Simulation summary

formula, functional, remark, result
amorphous Hf28Al10Si2O30N30, r²SCAN+rVV10, a learned potential made the glass; this method failed its lab check; its conductivities tend to be low, vibrational thermal conductivity at 600 K in the Allen–Feldman model 0.920 W/(m K)
amorphous Ge13.9Nb10.1Si7.6O68.4, r²SCAN+rVV10, a learned potential made the glass; the cells have voids; this method failed its lab check; its conductivities tend to be low, vibrational thermal conductivity at 100 K in the Allen–Feldman model 0.360 W/(m K); vibrational thermal conductivity at 150 K in the Allen–Feldman model 0.460 W/(m K); vibrational thermal conductivity at 200 K in the Allen–Feldman model 0.525 W/(m K); vibrational thermal conductivity at 250 K in the Allen–Feldman model 0.571 W/(m K); vibrational thermal conductivity at 400 K in the Allen–Feldman model 0.653 W/(m K); vibrational thermal conductivity at 500 K in the Allen–Feldman model 0.682 W/(m K)
amorphous Zr76Hf12Ti12 oxide, r²SCAN+rVV10, a learned potential made the glass; this method failed its lab check; its conductivities tend to be low, vibrational thermal conductivity at 100 K in the Allen–Feldman model 0.467 W/(m K); vibrational thermal conductivity at 150 K in the Allen–Feldman model 0.678 W/(m K); vibrational thermal conductivity at 200 K in the Allen–Feldman model 0.831 W/(m K); vibrational thermal conductivity at 250 K in the Allen–Feldman model 0.939 W/(m K); vibrational thermal conductivity at 400 K in the Allen–Feldman model 1.11 W/(m K); vibrational thermal conductivity at 500 K in the Allen–Feldman model 1.16 W/(m K)
amorphous Ta20.6Sc11.1O68.3, r²SCAN+rVV10, a learned potential made the glass; this method failed its lab check; its conductivities tend to be low, vibrational thermal conductivity at 600 K in the Allen–Feldman model 0.955 W/(m K)
amorphous Ta60La24Al16 oxide, r²SCAN+rVV10, a learned potential made the glass; this method failed its lab check; its conductivities tend to be low, vibrational thermal conductivity at 100 K in the Allen–Feldman model 0.360 W/(m K); vibrational thermal conductivity at 150 K in the Allen–Feldman model 0.486 W/(m K); vibrational thermal conductivity at 200 K in the Allen–Feldman model 0.580 W/(m K); vibrational thermal conductivity at 250 K in the Allen–Feldman model 0.649 W/(m K); vibrational thermal conductivity at 400 K in the Allen–Feldman model 0.767 W/(m K); vibrational thermal conductivity at 500 K in the Allen–Feldman model 0.805 W/(m K)
"amorphous germanium-antimony-selenium (16 at.% Ge, 16 at.% Sb and 68 at.% Se)", r²SCAN+rVV10, a learned potential made the glass; this method failed its lab check; its conductivities tend to be low, vibrational thermal conductivity at 600 K in the Allen–Feldman model 0.138 W/(m K)
"amorphous germanium-silicon-antimony-sulfur (50 at.% Ge, 6 at.% Si, 14 at.% Sb and 30 at.% S)", r²SCAN+rVV10, a learned potential made the glass; this method failed its lab check; its conductivities tend to be low, vibrational thermal conductivity at 600 K in the Allen–Feldman model 0.232 W/(m K)
"amorphous Si:H (12.5 at.% H, density 2.4 g/cm³)", r²SCAN+rVV10, a learned potential made the glass; this method failed its lab check; its conductivities tend to be low, vibrational thermal conductivity at 600 K in the Allen–Feldman model 0.769 W/(m K)
amorphous Si78P12La10 oxide, r²SCAN+rVV10, a learned potential made the glass; this method failed its lab check; its conductivities tend to be low, vibrational thermal conductivity at 100 K in the Allen–Feldman model 0.381 W/(m K); vibrational thermal conductivity at 150 K in the Allen–Feldman model 0.520 W/(m K); vibrational thermal conductivity at 200 K in the Allen–Feldman model 0.619 W/(m K); vibrational thermal conductivity at 250 K in the Allen–Feldman model 0.691 W/(m K); vibrational thermal conductivity at 400 K in the Allen–Feldman model 0.825 W/(m K); vibrational thermal conductivity at 500 K in the Allen–Feldman model 0.875 W/(m K)
amorphous Hf83Lu17 oxynitride with 50% N, r²SCAN+rVV10, a learned potential made the glass; this method failed its lab check; its conductivities tend to be low, vibrational thermal conductivity at 600 K in the Allen–Feldman model 0.950 W/(m K)
amorphous Hf77La18Ba5 oxide, r²SCAN+rVV10, a learned potential made the glass; this method failed its lab check; its conductivities tend to be low, vibrational thermal conductivity at 600 K in the Allen–Feldman model 0.860 W/(m K)
amorphous Hf21.6Sc19.9O29.2N29.2, r²SCAN+rVV10, a learned potential made the glass; this method failed its lab check; its conductivities tend to be low, vibrational thermal conductivity at 600 K in the Allen–Feldman model 1.00 W/(m K)